Computed values

formula, space group, case, theory, remark, result
gaseous PtMe, -, name: methylplatinum, ωB97M-V without VV10//ωB97X-D3(BJ), -, total dipole moment 0.82 D
gas-phase ligand exchange between AlH(CH₃)₂ and SiH₂I₂ to form Al(CH₃)₂I and SiH₃I, -, -, transition-state theory with Eckart tunneling on r2SCAN-D4//ωB97X-D3(BJ), "not checked against measurements; overstated, as the saddle lies below the reactants", common logarithm of the high-pressure limiting rate coefficient in cm³ molecule⁻¹ s⁻¹ at 100 °C -13.5; common logarithm of the high-pressure limiting rate coefficient in cm³ molecule⁻¹ s⁻¹ at 200 °C -13.8; common logarithm of the high-pressure limiting rate coefficient in cm³ molecule⁻¹ s⁻¹ at 300 °C -13.9; common logarithm of the high-pressure limiting rate coefficient in cm³ molecule⁻¹ s⁻¹ at 400 °C -14.0
H interstitial in an amorphous In-Ga mixed oxide (In:Ga = 2:1 by moles of metal), -, "charge -1, with H bonded to In at 1.96 Å, In at 2.00 Å, and 2.65 Å from the nearest O", r2SCAN meta-GGA, a learned potential made the glass; this method's wavenumbers just missed their lab check, harmonic ν_max of H 1202 cm⁻¹; net charge on H by Bader partitioning -0.49 e
amorphous form of InGaZnO₄, -, "In atom (with a share of the trapped electrons; neighbours O at 2.12, 2.14 and 2.17 Å; nearest metal Zn at 2.62 Å; 2.55 Å from the defect) at interstitial H (charge -1; as a hydroxyl; nearest metals In at 2.6 Å, Zn at 2.6 Å, Ga at 2.7 Å, Ga at 2.8 Å and In at 3.0 Å)", r2SCAN meta-GGA, "not checked against measurements; a learned potential made the glass; metals trap two of the electrons, and in HSE06 such forms are almost never as stable as charge +1; includes a lasting rearrangement of the glass; without the cell's charged background, about 0.2 eV higher per unit of positive charge; with the core hole its sign may differ", initial-state ΔBE(In 1s) vs. the In mean in the defect-free film 0.16 eV; initial-state In 1s core-level binding energy shift relative to the same atom in the defect-free structure 0.23 eV
α-quartz silica, -, "Fᵢ, in its lowest form at each charge", r2SCAN meta-GGA, not checked against measurements, "relaxation volume ΔV_rel of the -1 charge state, Fermi energy at the valence band edge 22.5 Å³; trace of the relaxation volume tensor for q = -1, EF at the CBM 7.6 Å³; strain derivative of the defect formation energy, dE_f/dε, for biaxial tension in the (001) plane, q = -1, EF at the VBM -95 meV/%; lowest slope of formation energy vs. tensile strain among defect orientations, uniaxial stress along [100], charge -1, Fermi level at the valence band maximum -77 meV/%; max ∂E_form/∂ε for [100] uniaxial stress, tension positive, maximum taken over orientations, charge state q = -1, εF = VBM -21 meV/%"
"initially bare Si0.5Ge0.5(100), with buckled dimers (p(2×2)), after adsorbing 1.6 HF per nm²", -, 1.23 nm² cell, r2SCAN+rVV10, one random arrangement of the alloy, mean QTAIM (Bader) atomic charge of added F bonded to 1 Si -0.89 e; ⟨d(F–Si)⟩ for added F bonded to 1 Si 1.613 angstrom
reaction Rh(C2H4)2(Cp)* + O* → Rh(C2H4)2* + cyclo[CH(O)CHCHCHCH]* on Rh(211), -, -, rev-vdW-DF2, "this method missed its lab check; the barrier may be far too high, as the path may not begin at the reactant's lowest pose; only an estimate, as no saddle converged", barrier height from the separately adsorbed reactants 0.79 eV
gaseous TiEtCl3⁻, -, "doublet, anion of: trichloro(ethyl)titanium", ωB97X-D3(BJ), -, ZPE correction 1.820 eV
Pd-for-Ta substitution in amorphous Ta₃₆Si₁₄N₅₀, -, mean over sites, RPBE on r2SCAN geometries, not checked against measurements; a learned potential made the glass; the glass settled further at some sites; only 1 site gave a value, "ΔE_sub, reference: bulk Pd, bulk Ta 1.18 eV"
gas-phase abstraction Rh(acac)3 + OH → Rh(CH3C(O)CHC(CH2)O)(acac)2 + H2O, -, acac: acetylacetonate, transition-state theory with Eckart tunneling on ωB97M-V//ωB97X-D3(BJ), "not checked against measurements; overstated, as the saddle lies below the reactants", common logarithm of the high-pressure limiting rate coefficient in cm³ molecule⁻¹ s⁻¹ at 100 °C -12.5; common logarithm of the high-pressure limiting rate coefficient in cm³ molecule⁻¹ s⁻¹ at 200 °C -12.6; common logarithm of the high-pressure limiting rate coefficient in cm³ molecule⁻¹ s⁻¹ at 300 °C -12.6; common logarithm of the high-pressure limiting rate coefficient in cm³ molecule⁻¹ s⁻¹ at 400 °C -12.6
hydroxylated wz-ZnO(0001) slab with a bridging OH surface density of 5.6 nm⁻², -, "inhibitor layer of (dimethylamino)trimethylsilane (bound by SiMe3(NMe2) + H* → SiC3H9* + C2H7N), 1.44 nm² cell", HSE06-D3(BJ)//r2SCAN+rVV10, r2SCAN+rVV10 missed its lab check on layers' densities and losses; this layer may not form, "areal density at saturation (limit: no sites left, or further molecules bound more than 0.5 eV less strongly than the first) 2.8 molecules per nm²"
S at the Σ7 (213̄0)[0001] STGB of Ru (hcp), -, "substituting for Ru, 3.28 solute atoms per nm²", PBEsol + Landauer transport, the same calculation in r2SCAN missed its lab check on pure metals' clean boundaries; the solute changed the boundary's structure; may not be converged, impurity-induced excess boundary resistance (resistance × area) 0.229 fΩ m²; specific resistance (resistance × area) 0.808 fΩ m²; mean electron reflection probability 54.1 %; specific Landauer conductance (per unit area) 0.6691 ×10¹⁵ S/m²
cubic LiIrGa₂, "Fm3̄m, no. 225", r2SCAN structure, LAK + Boltzmann transport with a constant mean free path, the same calculation in r2SCAN missed its lab check, low-field ordinary Hall constant at 295 K (positive if hole-like) 0.562 ×10⁻¹⁰ m³/C
bare Mo(110) surface, -, "inhibitor layer of thiophene (bound by thiophene → C4H4S*), 1.54 nm² cell", RPBE//r2SCAN+rVV10, r2SCAN+rVV10 missed its lab check on layers' densities and losses; a denser layer of further products may form, coverage-dependent reaction energy per added molecule (2 to 2.6 molecules per nm²) -2.14 eV
bare β-Si3N4(0001), -, "Cl atom (in BCl2; bonded to B, and to Si of the surface) of reacted BCl3 (split into BCl2 (on N and Si) and Cl (on Si)), coverage 0.67 per nm²", PBEsol ΔSCF on r2SCAN+rVV10 geometries, "not checked against measurements; the surface is metastable, as it has a lower form; other products may be lower", Cl 2p3/2 binding energy shift relative to Cl bonded to B in gas-phase BCl₃ -0.04 eV
formation of [ZnCl]⁻ together with rearranged [SiH₃O]⁺ by electron impact on ZnCl(OSiH₃)(g), -, -, ωB97M-V//ωB97X-D3(BJ), not checked against measurements, "Eth (thermochemical, 0 K) 8.33 eV"
F-43m 3C-SiC with 0.926% In occupancy of the C site (4.5×10²⁰ cm⁻³), -, "periodic array of neutral dopants, at the undoped r2SCAN lattice, no spin-orbit coupling", TASK on r2SCAN geometries, not checked against measurements, mag. moment/dopant 1 μB; magnetisation projected onto the In atom 0.27 μB; magnetic moment μNN on the neighbors of In 0.19 μB
gaseous GaCl(NEt2), -, name: chloro(diethylamido)gallium, r2SCAN-D4//ωB97X-D3(BJ), not checked against measurements; the ion is at best metastable, adiabatic ionization energy 6.75 eV
splitting of chemisorbed CH₃CH₂CH₂ into adsorbed CH₃CHCH₂ and a hydrogen adatom on Si-terminated CoSi₂(111), -, -, RPBE//rev-vdW-DF2, -, activation energy from the adsorbed reactant 1.30 eV
hexagonal cobalt, "P6₃/mmc, no. 194", "interstitial O atom at a basal edge dislocation with b = 1/3⟨11-20⟩, Burgers vector 1/3⟨11-20⟩, line along ⟨1-100⟩, glide plane (0001), one defect per 8.7 Å of line", RPBE, the same calculation in r2SCAN missed its lab check in other metals, "Eb to the dislocation, positive if attractive 0.67 eV"
tetragonal titanium trialuminide, "I4/mmm, no. 139", "Ir_Ti, rich limits set by the pure elements or spontaneous vacancies, ignoring other compounds", r2SCAN meta-GGA, not checked against measurements, heat of solution of bulk iridium at the Ti-rich limit 0.13 eV; heat of solution of bulk iridium at the Al-rich limit -1.61 eV
4H-SiC, P63mc, "Mg on Si's site, on the quasi-cubic site of Si, net spin 3 μB at charge +1 and 2 μB at charge 0", HSE06 hybrid DFT, such energies were too low in their lab check, vertical emission energy for radiative capture of an electron by the defect in charge state +1 2.49 eV; Franck-Condon photoionization energy for electron release from charge 0 3.12 eV; vertical photoionization energy for hole emission from charge state +1 0.65 eV
the gas-phase dissociative ionization e⁻ + cod → C8H11⁺ (SMILES [CH]1/C=C\CC/C=C\C1) + H + 2 e⁻, -, "parent molecule: 1,5-cyclooctadiene", B2GP-PLYP-D3(BJ)//ωB97X-D3(BJ), this method's mean absolute error is over its lab check's limit, "Eth (thermochemical, 0 K) 10.27 eV"
Cu, Fm-3m, "Cl trapped at a vacancy, vacancies in equilibrium, under 1 bar each of HCl and H2, if no compound forms", PBEsol on rescaled r2SCAN geometries, not checked against measurements, log₁₀ solubility of Cl (Cl/host atomic ratio) at 100 °C -38.5; log₁₀ solubility of Cl (Cl/host atomic ratio) at 400 °C -23.0; log₁₀ solubility of Cl (Cl/host atomic ratio) at 800 °C -15.7